DFT results

Calculations on wurtzite GaN co-doped with Zn (16.7% of cation sites) and Sn (16.7% of cation sites) (zero external stress, single Ga32Zn8Sn8N48 SQS cell, concerted ferroelectric switching via layered hexagonal geometry) with r2SCAN (remark: the same calculation in r2SCAN+rVV10 missed its lab check; real films switch at far lower fields) yield an E_c (intrinsic, max. path slope, forward) of 31.9 MV/cm and an intrinsic switching field from the maximum slope of the energy path, backward of 31.8 MV/cm.
With r2SCAN, we obtain for Hf0.25Zr0.75O2 (Pca2₁) doped with Si at 6.25% of the cation sublattice (zero stress, single Zr23Hf7Si2O64 SQS, homogeneous polarization switching via Pbcm, O ions crossing the cation planes) (remark: the same calculation in r2SCAN+rVV10 missed its lab check; a more distorted form of the stress-free polar phase is lower; real films switch at far lower fields) an E_c (intrinsic, max. path slope, forward) of 18.7 MV/cm and an intrinsic switching field from the maximum slope of the energy path, backward of 18.2 MV/cm.
Calculations on polar orthorhombic (Pca21) HfO2 with Ca on 3.12% of the cation sites and Mo on 3.12% of the cation sites (fully relaxed at zero stress, one Hf30CaMoO64 special quasirandom structure, uniform switching path that exchanges the polar and spacer layers) with r²SCAN+rVV10 (remark: this method missed its lab check; another path to the same state is lower; real films switch at far lower fields) yield an E_c (intrinsic, max. path slope, forward) of 12.9 MV/cm and an intrinsic switching field from the maximum slope of the energy path, backward of 13.6 MV/cm.
With r²SCAN+rVV10, we obtain for vacancy-compensated, anion-doped Pca2₁ Hf0.5Zr0.5O2 with N on 3.12% of anion sites and 1.56% of O sites empty (film orientation (111), biaxial strain +2%, one Hf16Zr16O61N2 SQS, switching path: uniform, via tetragonal) (remark: this method missed its lab check; real films switch at far lower fields) an E_c (intrinsic, max. path slope, forward) of 9.8 MV/cm and an intrinsic switching field from the maximum slope of the energy path, backward of 6.8 MV/cm.
Calculations on AlN (wurtzite), Si content 6.25% of cation sites, compensating cation vacancies 2.08% of cation sites ((0001)-oriented film at +3% epitaxial strain, biaxial, one Al44Si3N48 special quasirandom structure, uniform switching through the hexagonal layered (h-BN-type) phase) with LDA (remark: the same calculation in r2SCAN+rVV10 missed its lab check; real films switch at far lower fields) yield an E_c (intrinsic, max. path slope, forward) of 20.2 MV/cm and an intrinsic switching field from the maximum slope of the energy path, backward of 20.3 MV/cm.
Calculations on wurtzite ZnO co-doped with Na (4.17% of cation sites) and In (4.17% of cation sites) (zero external stress, single Zn44Na2In2O48 SQS cell, concerted ferroelectric switching via layered hexagonal geometry) with r²SCAN+rVV10 (remark: this method missed its lab check; real films switch at far lower fields) yield an E_c (intrinsic, max. path slope, forward) of 14.1 MV/cm and an intrinsic switching field from the maximum slope of the energy path, backward of 13.7 MV/cm.
With r²SCAN+rVV10, we obtain for ZrO2 (Pca2₁) doped with Ce at 12.5% of the cation sublattice ((111) thin film, in-plane biaxial strain 0%, one Zr28Ce4O64 quasirandom supercell, homogeneous ferroelectric switching along the polar/spacer layer-exchange path) (remark: this method missed its lab check; real films switch at far lower fields) an E_c (intrinsic, max. path slope, forward) of 7.0 MV/cm and an intrinsic switching field from the maximum slope of the energy path, backward of 6.1 MV/cm.
Calculations on polar orthorhombic (Pca21) Hf0.5Zr0.5O2 with Ba on 3.12% of the cation sites and W on 3.12% of the cation sites (fully relaxed at zero stress, one Hf15Zr15BaWO64 special quasirandom structure, uniform switching path that exchanges the polar and spacer layers) with PBEsol (remark: the same calculation in r2SCAN+rVV10 missed its lab check; real films switch at far lower fields) yield an E_c (intrinsic, max. path slope, forward) of 9.6 MV/cm and an intrinsic switching field from the maximum slope of the energy path, backward of 9.1 MV/cm.